Computed values

Formula  Symmetry  System  Method  Remark  Result
Al1 In1 N3 Sc1  P3m1  at 2 GPa  r²SCAN  -  lattice constant a 3.120 Å; lattice constant c 7.623 Å; density 5.913 g/cm³; mean distance to the nearest neighbour 2.171 Å; shortest distance from In to its first shell of neighbours 2.270 Å; longest distance from In to its first shell of neighbours 2.304 Å
N1 Pt1 Ta3  Pm-3m  on the lattice of V3PtN  SevenNet-0 (machine-learned potential)  -  lowest optical phonon at the zone centre (negative if imaginary) -52.80 cm⁻¹
rock salt LaP  Fm-3m  -  BEEF-vdW  doubtful: the gap is so narrow that the bands may be crossed or inverted  calculated band gap 0.1 eV
Zn2SbTe  P-6m2  -  r²SCAN  -  density of states within about 0.2 eV of the Fermi level 0.350 states/eV per atom; Drude plasma energy (mean over directions) 5.515 eV; Drude plasma energy (in the basal plane) 6.196 eV; Drude plasma energy (along c) 3.805 eV; resistivity times mean free path, ρλ (mean over directions) 15.65 10⁻¹⁶ Ω m²; resistivity times mean free path, ρλ (in the basal plane) 12.21 10⁻¹⁶ Ω m²
Hf1 S2 Te2 W1  P3m1  -  RPA@r2SCAN  doubtful: it includes the strain energy of another functional's geometry  formation energy -0.7 eV per atom
As2 Lu1 P1  Pm  -  TASK  -  density of states within about 0.2 eV of the Fermi level 0.026 states/eV per atom
In1 Ir1 S1  Pmn21  -  HSE06  -  calculated smallest direct gap 1.310 eV
Ag2 Mg1 Sc3  P4/mmm  -  r²SCAN  -  volume 21 Å³ per atom
Ca1 Mg1 O2  R-3m  on the lattice of MgCdO2  r²SCAN  -  static dielectric constant 12
PtPbS  Pca21  -  PET-MAD-S 1.6 (machine-learned potential)  -  bulk modulus 103 GPa
Ga2Al2As3Sb  Cmm2  +3% uniaxial strain along [010]  MN15  -  volume 24 Å³ per atom
Ge2 La1 Ni1 Si1  I4mm  -  MACE-MPA-0 (machine-learned potential)  without LO-TO splitting  highest zone-center phonon 296 cm⁻¹
Ba1 Ga1 Ni1  P63/mmc  -  r2SCAN+rVV10  -  density of states within about 0.2 eV of the Fermi level 0.972 states/eV per atom
Ga1 In1 N4 Sc2  P2/m  +2.4% biaxial strain in the (001) plane, other dimensions held  mBJ  -  calculated band gap 2.4 eV
Ag1 Bi3 O6  P2/m  -  HSE06  -  mean distance from Bi to its 6 nearest neighbours 2.427 Å
Bi1 In1 S3  P21/m  -1.6% biaxial strain in the (010) plane  PBEsol  -  lowest optical phonon at the zone centre (negative if imaginary) 38.63 cm⁻¹; mean electronic relative permittivity 10.51; long-wavelength refractive index (mean over directions) 3.242